Simulation summary

Within r2SCAN meta-GGA, ilmenite-type ZnSnO3 in R-3 is found to have a frequency ω of the strongest infrared-active mode of 457 cm⁻¹, an intensity of the strongest infrared line of 1126 km/mol, a total integrated IR intensity of 3253 km/mol and a frequency of the highest polar LO mode of 649 cm⁻¹.

Within r2SCAN meta-GGA, KAl(BH4)4 in Fddd is found to have a frequency ω of the strongest infrared-active mode of 2507 cm⁻¹, an intensity of the strongest infrared line of 574 km/mol, a total integrated IR intensity of 5684 km/mol and a frequency of the highest polar LO mode of 2581 cm⁻¹.